When Y5Ge2O12 [C2/m] (-1.2% uniaxial deformation along [100]) is calculated with PBEsol, the volume is 12 Å³/atom. We ran PBEsol on CoPt6Pd5 [Cmmm] (on the lattice of CoPt6Ni5) and found that its magnetic moment is 0.3 μB/atom. When Nb2ZrSeTe5 [P3m1] ((0001) in-plane biaxial strain of +2.4%) is calculated with vdW-DF-cx, the density of states within about 0.2 eV of the Fermi level is 0.711 states/eV per atom. We ran rSCAN on CrRh2Pb [I4/mmm] and found that its calculated band gap is 0.0 eV. We ran HSE06 on Zr6CrAs2 [P-62m] and found that its density of states within about 0.2 eV of the Fermi level is 0.535 states/eV per atom. We ran PBEsol on SrPd3Cu2 [P6/mmm] and found that its density of states within about 0.2 eV of the Fermi level is 0.444 states/eV per atom. When Ba2GaNbO6 [P4/mmm] (-1.6% uniaxial strain along [100]) is calculated with r2SCAN, the lowest optical phonon at the zone centre (negative if imaginary) is -138.1 cm⁻¹. When CdIn2SiO6 [R3] (+1.5% uniaxial deformation along [0001]) is calculated with r2SCAN, the volume is 11 Å³/atom.